Computed values

* surface-bound Al(N(CH<sub>3</sub>)<sub>2</sub>)2F on Ni<sub>2</sub>Al<sub>3</sub>(10-11) with aluminum termination: detailed balance with unit sticking on RPBE//rev-vdW-DF2 (remark: the same calculation in rev-vdW-DF2 missed its lab check on binding energies) log10 of the rate constant for desorption in s⁻¹ at 200 °C 0.3, log10 of the rate constant for desorption in s⁻¹ at 300 °C 3.7, log10 of the rate constant for desorption in s⁻¹ at 400 °C 6.0
* AlH2(EtCp) adsorbed on Al/Ru-terminated RuAl(110): detailed balance with unit sticking on RPBE//rev-vdW-DF2 (remark: the same calculation in rev-vdW-DF2 missed its lab check on binding energies; an adsorbate's ring lies on the surface, and has nearly left its metal) log10 of the rate constant for desorption in s⁻¹ at 200 °C -6.7, log10 of the rate constant for desorption in s⁻¹ at 300 °C -2.1, log10 of the rate constant for desorption in s⁻¹ at 400 °C 1.1